We ran r2SCAN-D4//ωB97X-D3(BJ) on the gas-phase formation of SiH3SiH2Cl and SiH3Cl from SiH2Cl2 and Si2H6 by silylation (remark: not checked against measurements) and found that its activation enthalpy at 298 K (from separated reactants, singlet path) is 213.8 kJ/mol.
When adsorbed SiH2Br2 on Mo(321) is calculated with rev-vdW-DF2 (remark: some starts fell apart, so it may be short-lived), the shortest bond from adsorbate Br to surface Mo is 2.75 Å, the longest Br-Si bond length within the adsorbate is 2.29 Å and the longest Si-H bond length within the adsorbate is 1.50 Å.
When the gas-phase dissociative electron attachment e⁻ + RuMeF2 → RuMeF + F⁻ is calculated with B2GP-PLYP-D3(BJ)//ωB97X-D3(BJ) (remark: not checked against measurements), the thermochemical threshold energy at 0 K is 1.32 eV.
When a Zn atom (neighbours O at 1.92, 1.97 and 1.98 Å; H at 1.65 and 1.75 Å; nearest metal Zn at 2.95 Å; 1.65 Å from the defect) at an O vacancy holding two H (charge +1; as two H on metals; the missing O was bonded to 3 In and 1 Zn; nearest metals Zn at 1.7 Å, In at 2.3 Å, In at 2.3 Å, In at 2.5 Å and Zn at 3.0 Å) in amorphous-phase InGaZnO4 is calculated with LAK on r2SCAN geometries (remark: a learned potential made the glass; the structure isn't a minimum in HSE06; the isotropic part lacks core polarization; this form is never the stable one in HSE06), the isotropic ⁶⁷Zn hyperfine coupling is -67.7 MHz, the principal ⁶⁷Zn hyperfine value (smallest in size) is -55.1 MHz, the principal ⁶⁷Zn hyperfine value (middle in size) is -60.9 MHz and the principal ⁶⁷Zn hyperfine value (largest in size) is -87.2 MHz.
When a C atom (bonded to 3 H and N; one of 6 alike) of intact adsorbed SiH(NMe2)3 on bare NiSi(010), in the setting Pnma, whose b is the shortest axis (coverage 0.89 per nm²) is calculated with r2SCAN on r2SCAN+rVV10 geometries (remark: the thin slab distorts; the surface is metastable, as it has a lower form; at best metastable, as a reacted form is lower; the hole is probably overscreened in this small cell; a charge-transfer final state, so the main line may lie higher), the Bader charge of C (with the core hole, counting its charge) is -0.79 e and the adsorbate's gain of Bader electrons with the core hole (which overstates the charge transfer) is 0.61.
We ran B2GP-PLYP-D3(BJ)//ωB97X-D3(BJ) on the gas-phase reaction e + CdI2 → CdI + I⁺ + 2e (remark: not checked against measurements) and found that its thermochemical threshold energy at 0 K is 13.12 eV.
We ran rev-vdW-DF2//r2SCAN+rVV10 on CF2 on hydroxylated α-cristobalite SiO2(101) with 4.9 Q3 silanols per nm² (0.61 intact molecules per nm²) (remark: the same calculation in r2SCAN+rVV10 missed its lab check; at best metastable, as a reacted form is lower in r2SCAN+rVV10) and found that its adsorption energy (negative if bound) is -0.35 eV.
When an O atom (bonded to 2 Si at 1.63 to 1.67 Å with an angle of 135°; 3.5 Å from the defect's centre; 0.9 Å into the amorphous SiO2 from the Si/SiO2 interface at the channel's lower face) at a Si dangling bond (backed by three Si) (charge 0; spin moment 1 μB; 0.7 Å into the Si from the Si/SiO2 interface at the channel's lower face) in a stack of La-doped HfO2/SiO2/Si(001) is calculated with r2SCAN ΔSCF on HSE06 geometries (remark: atoms' shifts narrowly missed their lab check; one small model of the interface; the mean of any spin-split line), the core-level O 1s binding-energy shift (relative to the mean line inside the amorphous SiO2 on the channel's upper face without the defect) is -0.89 eV.
When one impact of a neutral 15 eV Ar atom on fluorinated m-HfO2(-111) (18.3 F/nm²) (incident along the normal, aimed at a point 0.1 Å from the highest atom, which is F, on a line that passes 0.08 Å from F 1.8 Å above the top and 0.69 Å from Hf at the top, slab at 0 K, at the moment of the greatest force on the projectile) is calculated with r2SCAN molecular dynamics (remark: the total energy wasn't well conserved; one trajectory, not a mean), the kinetic energy of the projectile is 3.86 eV.
When the rhodium (211) surface with adsorbed AlF (supercell area of 1.07 nm²) is calculated with rev-vdW-DF2, the work function (0.9 per nm²) is 5.64 eV, the mean Bader charge per adsorbate (0.9 per nm²) is 1.13 e, the work function (5.6 per nm²) is 5.31 eV, the mean Bader charge per adsorbate (5.6 per nm²) is 1.18 e, the work function (11.2 per nm²) is 4.99 eV and the mean Bader charge per adsorbate (11.2 per nm²) is 1.14 e.
We ran ωB97M-V//ωB97X-D3(BJ) on the removal of one bromine atom from an isolated SbF2Br molecule to leave SbF2 (remark: not checked against measurements) and found that its bond dissociation energy at 0 K is 2.93 eV.
We ran LAK + Boltzmann transport with a constant mean free path on LaPd2In (space group P63/mmc) (r2SCAN structure) (remark: the same calculation in r2SCAN missed its lab check) and found that its ordinary weak-field Hall coefficient at 295 K (negative if electron-like) (field along a) is -2.98 ×10⁻¹⁰ m³/C, its ordinary weak-field Hall coefficient at 295 K (negative if electron-like) (field along c) is -2.13 ×10⁻¹⁰ m³/C and its ordinary weak-field Hall coefficient at 295 K (negative if electron-like) (averaged over directions) is -2.69 ×10⁻¹⁰ m³/C.
When the bond scission of adsorbed CH3CH2C(C)O that gives CH3CHC(C)O* and H* on ruthenium (10-15) is calculated with harmonic transition-state theory on r2SCAN+rVV10//rev-vdW-DF2 (remark: the same calculation in rev-vdW-DF2 missed its lab check on barriers), the log10 of the forward rate constant in s⁻¹ (200 °C) is 9.6, the log10 of the forward rate constant in s⁻¹ (300 °C) is 10.2, the log10 of the forward rate constant in s⁻¹ (400 °C) is 10.5 and the log10 of the backward rate constant in s⁻¹ (300 °C, per site at unit coverages) is 5.8.
We ran HSE06 on hafnium at the aluminum position in magnesium aluminium oxide spinel (remark: a lower state may be missing; this method missed its lab check on levels) and found that its emission width at 300 K (hole capture at charge 0) is 0.78 eV.
When an O atom (neighbours Ga at 1.85 Å (which has 4 O), Ga at 1.89 Å (4 O), Ga at 1.91 Å (5 O)) in a-InGaZnO (In:Ga:Zn = 1:2:1) (defect-free quenched configuration #1, spectral broadening 1 eV, measured ZnO peak used as the energy calibration standard) is calculated with r2SCAN with a full core hole (remark: not checked against measurements; a learned potential made the glass), the peak cross-section of the O K-edge absorption (1st of 2 peaks) is 1.05 Mb and the peak cross-section of the O K-edge absorption (2nd of 2 peaks) is 1.29 Mb.
We ran r2SCAN+rVV10 on (cyclopentadienyl)tris(dimethylamido)hafnium adsorbed on a full inhibitor layer of iodoethane (bound by EtI → C2H5* + I*; 2.7 per nm²), less one molecule per cell, on bare Cu(111) (1.48 nm² cell) and found that its shortest distance from the molecule's C to the surface's Cu is 2.54 Å, its height of the precursor's Hf above the undisturbed layer's top heavy atom is 2.1 Å and its net Bader charge of the adsorbed molecule is 0.07 e.
When InAs (F-43m) with Sn on 1.56% of the In sites (2.8×10²⁰ cm⁻³) (periodic array of neutral dopants, at the undoped r2SCAN+rVV10 lattice, no spin-orbit coupling) is calculated with TASK on r2SCAN geometries (remark: the same calculation in HSE06 missed its lab check), the theoretical change in the band gap on doping (between the host-like band edges) is -0.048 eV.
We ran r2SCAN with HSE06 band edges on chromium in an interstitial position in cubic aluminum monophosphide (remark: a lower state may be missing; a charge may not be stable; such peaks were too low in GaN) and found that its emission peak if radiative (electron capture at charge +2) is 1.83 eV.
When one Mo atom on free-standing pristine monolayer 1H-WSe2, at 4% biaxial tension (where it lands, in a periodic sheet of 81 atoms) is calculated with HSE06+rVV10 on r2SCAN+rVV10 geometries (remark: the spin state depends on the k-mesh), the highest filled level relative to the vacuum (on the atom's side) is -4.23 eV and the lowest empty level relative to the vacuum (on the atom's side) is -3.89 eV.
We ran LAK + defect scattering theory on palladium at the aluminum position in cubic nickel monoaluminide (NiAl) (space group No. 221) (remark: not checked against measurements) and found that its residual resistivity in the dilute limit is 4.58 μΩ cm per at.%.
When the dangling orbital on indium coordinated by two P and one O in the vicinity of the interface that HfO2 forms with the In-terminated (001) surface of InP (0.9 Å into the InP from interface 2, the lower cation-terminated (001) face of InP against HfO2, total charge +1, reaction: In-H + H in a bond of the channel → bare In + H2) is calculated with r2SCAN + harmonic transition-state theory (remark: one path at one site in one model; the bonds that change differ from those named; the products have a lower arrangement; only H's modes are counted; no tunnelling; not checked against measurements), the kinetic isotope effect on the reverse rate, hydrogen over deuterium (at 125 °C) is 4.0 and the kinetic isotope effect on the reverse rate, hydrogen over deuterium (at 400 °C) is 2.7.
When the (102)[010] STGB in β-Sn is calculated with RPBE (remark: the same calculation in r2SCAN missed its lab check; a lower structure may exist; may depend on the cell's size; sensitive to the k-points), the grain boundary energy is 0.184 J/m².
We ran HSE06 on complex of one oxygen vacancy and 2 hydrogen atoms near the a-HfO2/a-InGaZnO4 interface (at a depth of 2.4 Å in amorphous InGaZnO4 from interface 1) (remark: one site in one model) and found that its net spin moment (charge state 0) is 0.00 μB.
We ran r2SCAN on vacancy-mediated copper diffusion in tetragonal Ti2CN (space group No. 141) (ordered-alloy cell, substitutional defect at Ti as a complex with a Ti monovacancy) (remark: not checked against measurements) and found that its solute-vacancy binding energy (positive if they attract) is -0.04 eV.
When the production of OH⁻ plus SiF3 by dissociative attachment of a free electron to vapor-phase SiF3(OH) is calculated with CCSD(T)//ωB97X-D3(BJ) (remark: not checked against measurements), the thermochemical threshold energy at 0 K is 4.22 eV.
We ran HSE06 on r2SCAN+rVV10 geometries on a freestanding Hf0.5Zr0.5O2 membrane with (001) faces and 6 cation layers, derived from the polar oIII polymorph (Pca2_1) (alternating hafnium and zirconium planes, polar direction c, 1 by 2 cell of area 53 Å² in which the positive face gains 2 OH⁻ and the negative face gains 2 H⁺) (remark: not checked against measurements; rough, as the bare film leaves this phase) and found that its energy change from the bare film (per pair of charges put on the faces, taking up H2O, negative if favorable) is -0.976 eV.
We ran B3LYP-D4/C-PCM on the second transition state in the aqueous cleavage of the Si-O bond of Si(OH)3-OH by HF with acetic acid (3 further explicit waters, etchant at 1 mol/L, its parts already together, associative path; at this point: H transfer) and found that its Si-O distance (bond to the leaving group) is 1.663 Å and its magnitude of the imaginary frequency is 450 cm-1.
When gaseous InH3(OMe2) (name: (dimethyl ether)trihydridoindium) is calculated with PBE0-D3(BJ)//ωB97X-D3(BJ) (remark: not checked against measurements), the vertical ionization energy is 9.49 eV, the adiabatic electron affinity (the anion is in loosely held pieces) is 0.25 eV and the anion vertical detachment energy (the anion is in loosely held pieces) is 1.37 eV.
We ran CCSD(T)//PBE0-D3(BJ) on the gas-phase reaction ReO3Et → ReO3H + C2H4 (remark: not checked against measurements) and found that its reaction enthalpy at 298 K is 135.2 kJ/mol.
We ran rev-vdW-DF2//r2SCAN+rVV10 on the reaction O-H* + Hf(NMe2)4 → O-Hf(NMe2)3* + HNMe2 (Hf(NMe2)4 = tetrakis(dimethylamido)hafnium) at a full inhibitor layer of acetic acid (bound by AcOH + OH* → C2H3O2* + H2O; 4.1 per nm²), less one molecule per cell, on a-MoO3 with 4.1 OH/nm² (Mo native oxide model) (surface cell area 1.46 nm²) (remark: not checked against measurements; a structure isn't fully relaxed; from a constrained structure, not a true saddle; one patch of a glass that a learned potential made; the reference layer relaxed to a lower form; the true top may be higher) and found that its transition-state energy (relative to the separated reactants) is -1.18 eV.
We ran LAK ΔSCF on r2SCAN geometries on the mean line of the regular N atoms inside the electrode in a stack of TiN(111)/o-Hf0.5Zr0.5O2/TiN(111) capacitor with 5.6 excess O atoms/nm² (remark: one small model of the interface; the oxide has a head-to-head domain wall) and found that its core-level N 1s binding energy (from the Fermi level, calibrated to one measured line) is 396.90 eV.
We ran HISS on V_O + N near the interface of a-HfO2 on a-In3GaZn2O8 (at a depth of 6.4 Å in amorphous In3GaZn2O8 from interface 1) (remark: one site in one model; not checked against measurements) and found that its binding energy (positive if bound) relative to a free N atom (charge 0 before and after) is 3.52 eV.